First-principles data

Within DFT-PBEsol, Pb3CdSn2S6 (C2/m) (remark: doubtful: the gap is so narrow that the bands may be inverted) is found to have a mean electron mass of 0.16 m_e. Cs3BO3 (P63/m) was studied in DFT-r2SCAN, where its mean electron mass equals 0.87 m_e. K2O (Pnma) was studied in mBJ, where its mean electron mass equals 0.51 m_e. Mg2Cd4SeSTe4 (Cm) was studied in optB86b-vdW, where its mean electron mass equals 0.10 m_e. Within DFT-PBEsol, CsBrF2 (R-3m) is found to have a mean electron mass of 1.18 m_e. Within DFT-r2SCAN, CaAl2ZrO6 (R3) (remark: doubtful) is found to have a mean electron mass of 2.26 m_e. InAl5P6 (P3m1) was studied in DFT-PBEsol, where its mean electron mass equals 0.40 m_e. Within HSE06+D3(BJ), Sc2SSeTe (P21/m) is found to have a mean electron mass of 0.67 m_e. Zr3Ge3N8 (R-3m) was studied in DFT-PBEsol, where its mean electron mass equals 0.54 m_e. MoCdInF6 (P312) was studied in DFT-PBEsol, where its mean electron mass equals 0.69 m_e. Within TASK, LiAgS (F-43m) is found to have a mean electron mass of 0.21 m_e. Within DFT-PBEsol, ordered Cs1.5K0.5AuP (Pm) is found to have a mean electron mass of 0.38 m_e. Within DFT (LDA), ordered Cd0.8Zn0.2Se (I-4m2) is found to have a mean electron mass of 0.05 m_e. AuScS2 (R-3m) was studied in DFT-PBEsol (remark: doubtful), where its mean electron mass equals 0.38 m_e. Cs2AuI (R3m) was studied in DFT-r2SCAN, where its mean electron mass equals 0.42 m_e. RbBa2SbO (P4/mmm) was studied in DFT-r2SCAN, where its mean electron mass equals 0.18 m_e. LaY2Cu3O6 (C2/m) was studied in DFT-r2SCAN (remark: doubtful), where its mean electron mass equals 0.72 m_e. Within optB88-vdW+U, Co4Sb4TeSe3 (R3) is found to have a mean electron mass of 2.96 m_e. Within r²SCAN+rVV10, Cs2KZrOH5 (I4mm) is found to have a mean electron mass of 0.82 m_e. SbInF6 (R-3) was studied in SCAN+rVV10, where its mean electron mass equals 0.60 m_e. Within DFT-HSE06, CsGaPH (P3m1) is found to have a mean electron mass of 0.17 m_e. Within MS0, Ag2ZrF6 (P-31m) is found to have a mean electron mass of 0.64 m_e. ordered Be2ZnS1.5Se1.5 (P3m1) was studied in HISS, where its mean electron mass equals 0.43 m_e. ordered Mg1.5Cd0.5OS (C2) was studied in DFT-PBEsol, where its mean electron mass equals 0.23 m_e. Na4Br2IClF4 (Amm2) was studied in DFT-r2SCAN, where its mean electron mass equals 2.50 m_e. BeCd2Zn3Te6 (P3m1) was studied in GLLB-SC, where its mean electron mass equals 0.11 m_e. Within r²SCAN+D3(BJ), Mg2SCl2 (R-3m) is found to have a mean electron mass of 0.53 m_e. Within DFT-PBEsol, RbAlSiO4 (I-4) is found to have a mean electron mass of 0.48 m_e. B3N2P (Imm2) was studied in DFT-r2SCAN, where its mean electron mass equals 0.33 m_e. ordered Zn1.5Cd0.5As2O7 (P1) was studied in DFT-r2SCAN, where its mean electron mass equals 0.31 m_e. Pb6SSe3Te2 (C2/m) was studied in DFT-PBEsol (remark: doubtful: the gap is so narrow that the bands may be inverted), where its mean electron mass equals 0.12 m_e. ordered LiTa0.5Nb0.5Se3 (R3) was studied in LAK, where its mean electron mass equals 0.60 m_e.